r2SCAN+rVV10 run on Si(110) with adsorbed H covering the rest of the surface, gain peak (mostly the symmetric C-H stretch of CH3 bonded to Si) in the infrared difference spectrum (after less before, reacting groups only, field normal to the surface, 20 cm-1 line width) of the step SiH3CH3(g) → SiH2CH3* + H* (at two bonded surface atoms (bare Si and bare Si)), in-plane cell area of 1.3 nm² (remark: the product may have lower forms) finished: harmonic wavenumber = 3021 cm^-1
r2SCAN+rVV10 run on α-cristobalite SiO2(101) with 4.9 single silanols per nm², band of the torsion of OH bonded to Si (one mode per cell) at the reacting site after the step O-HfCl3* + NH3 → O-HfCl2(NH2)* + HCl (earlier: HfCl4 binds at O-H and loses Cl as HCl), 1.6 nm² cell (remark: such values missed their lab check in r2SCAN+rVV10; the product may have lower forms) finished: harmonic wavenumber = 889 cm^-1, harmonic frequency ω of the deuterated analog (D for H) = 645 cm^-1
PBEsol run on β-Si3N4(0001) covered with NH2 (6.0 nm⁻²) and NH (6.0 nm⁻²), band of the bend of CH bonded to two C and Hf (mixed with the C-C stretch of CH bonded to two C and Hf; the highest in wavenumber of 5 such; one mode per cell) at the reacting site after the step N-H* + Hf(MeCp)2Me(OMe) → N-Hf(MeCp)2(OMe)* + CH4, in-plane cell area of 1.5 nm² (remark: such values missed their lab check in r2SCAN+rVV10; the product may have lower forms) finished: harmonic wavenumber = 1505 cm^-1